Q: What does r2SCAN+rVV10 give for an In atom (in C2H6In; bonded to 2 C, and to Br of the surface) of reacted InMe3 (split into C2H6BrIn (with Br from the slab, with no bond to the surface) and CH3 (on Si)) on bromine-passivated Si(100)-2×1 surface with a single Br on every dimer atom (0.85 nm⁻² coverage) (remark: other products may be lower)?
A: The shortest In–C bond length is 2.14 Å, the largest bond length d(In–C) is 2.15 Å, the adsorbate–surface In–Br bond length is 2.54 Å and the z − z(top heavy atom of the adsorbate-free surface) is 2.9 Å.